Computed values

Formula; Space group; System; Method; Remark; Principal ¹⁷O hyperfine value (smallest in size) [MHz]; Principal ¹⁷O hyperfine value (middle in size) [MHz]; Principal ¹⁷O hyperfine value (largest in size) [MHz]; Core-polarization part of the isotropic ¹⁷O hyperfine coupling [MHz]
monoclinic HfO2; P21/c; Ru at an interstitial site, charge -1, spin 1/2, about C1 symmetry, nucleus: O with 4 Hf at 2.18 to 2.32 Å and 1 Ru at 2.28 Å, 2.28 Å from the atom with the most spin; HSE06; this charge is never the stable one; -64.0; -64.3; -98.8; 8.63
α-quartz SiO2; -; substitutional Re impurity at the Si site, charge -1, spin 2, about C2 symmetry, nucleus: O with 2 Si at 1.59 to 1.62 Å, 3.55 Å from the atom with the most spin, mean of 2 alike; HSE06; the ground state is unsure; -0.43; -0.51; -1.18; 0.06
bixbyite In2O3; Ia-3; vacancy of In, charge +1, spin 1, on the In site with 6 O at a mean 2.19 Å, about C1 symmetry, nucleus: O with 3 In at 2.17 to 2.29 Å, with the most spin; HSE06; "a lower, rearranged state exists; the state is in doubt"; 41.1; 41.5; -155; 56.2
zircon-type HfSiO4; -; O vacancy defect, charge -1, spin 1/2, about Cs symmetry, nucleus: O with 1 Si at 1.59 Å and 2 Hf at 2.02 to 2.76 Å, 2.76 Å from the atom with the most spin; HSE06; this charge is never the stable one; -11.3; -11.3; -16.4; 1.05
InGaZnO4; P2/m; substitutional Pt impurity at the Ga site, Ga and Zn ordered in rows, charge 0, spin 1/2, about Cs symmetry, nucleus: O with 1 Ga at 1.83 Å, 1 Zn at 2.01 Å and 1 Pt at 2.02 Å, 2.02 Å from the atom with the most spin, mean of 2 alike; HSE06; -; 2.67; 4.39; -20.3; 5.43
m-ZrO2; -; substitutional Cl impurity at the O site, charge 0, spin 1/2, on the O site with 3 Zr at a mean 2.09 Å, about C1 symmetry, nucleus: O with 4 Zr at 2.10 to 2.30 Å, 2.1 Å from the atom with the most spin; HSE06; -; 6.95; 9.67; -11.8; 3.06
alpha-Al2O3; -; vacancy–C defect pair (Vac_Al–C_Al), charge +1, spin 3/2, about C1 symmetry, nucleus: O with 4 Al at 1.87 to 2.01 Å, 6.79 Å from the atom with the most spin; HSE06; "a state with opposed spins is lower; the ground state is unsure"; -1.11; -1.15; -24.1; 6.25